First-principles data

| compound | symmetry | theory | formation energy [eV per atom] |
|---|---|---|---|
| CuSi2O5 | Pnma | HSE06 hybrid DFT | -2.37 |
| DyBiO₂Cl₂ | P4mm | HSE06 hybrid DFT | -2.25 |